How well do first-principles methods describe LuB4 (P4/mbm)?

### Density
| source | value | notes |
|---|---|---|
| r2SCAN+rVV10 | 7.47 g/cm³ | calculated |
| r2SCAN | 7.43 g/cm³ | calculated |
| lab | 7.37 g/cm³ | tetragonal, theoretical density from lattice |
| lab | 7.52 g/cm³ | tetragonal |

### Lattice constant c
| source | value | notes |
|---|---|---|
| r2SCAN | 3.968 Å | calculated |
| lab | 3.974 Å | tetragonal |

### Lattice constant a
| source | value | notes |
|---|---|---|
| r2SCAN | 7.02 Å | calculated |
| lab | 6.98 Å | tetragonal |